Within PBEsol, SrAg3Ga in I4mm (in the SrZn3Ga lattice) is found to have a DOS within ~0.2 eV of E_F of 0.449 states/eV per atom.

Within LDA, GaSe in F-43m is found to have a DOS within ~0.2 eV of E_F of 0.778 states/eV per atom and a Fermi-surface average of v_F of 4.045 10⁵ m/s.

Fe5CoRh2 in I4/mmm was studied in rMS-RPBEl, where its DOS within ~0.2 eV of E_F equals 0.459 states/eV per atom, its spin polarisation near the Fermi level equals -49.21 % and its maximum site-projected spin moment equals 3.036 μ_B.

Within TM, BaCu2Bi4 in Cmmm is found to have a DOS within ~0.2 eV of E_F of 0.489 states/eV per atom.